## orthorhombic ZnSe (space group Pmmn, No. 59)
r²SCAN results
calculated band gap: 1.85 eV
measured: ZnSe (cubic, F-43m): band gap = 2.8 eV

## Zr2TiPd4Sb4 (space group I-42m)
HSE results
calculated band gap: 0.81 eV